Simulation summary

Task: estimate the r²SCAN result for SNAS (Sr₃Al₃Si₂NbO₁₄).
Answer: median of the optical transition energies 10.86 eV

Q: What does r²SCAN give for Cu₂AgPS₄ in Pmn2₁?
A: The median of the optical transition energies is 5.004 eV.

Q: What does GGA-PBEsol give for ordered Mg₀.₅Cd₀.₅HfTiO₅ in Cm?
A: The median of the optical transition energies is 7.088 eV and the ΔH_mix relative to MgHfTiO₅ (Cmc21) and CdHfTiO₅ (Cmc21) is 3.480 meV per atom.

Task: estimate the r²SCAN result for Mg₂AgInS₄ (magnesium silver indium sulfide) in Fmm2.
Answer: median of the optical transition energies 6.782 eV